## O_i near the a-HfO2/a-InGa3Zn2O8 interface, 1.0 Å into the amorphous InGa3Zn2O8 from interface 2, bonded to 1 Hf + 1 In + 2 O at charge +2, bonded to 2 Hf + 1 In at charge -2, Fermi level at the VBM of amorphous InGa3Zn2O8, against O2 molecules
DFT-r2SCAN results
remark: one site in one model; the defect moves or rebonds away from this site; not converged with the cell's size; not checked against measurements
formation energy of the defect with charge q = -2: 2.81 eV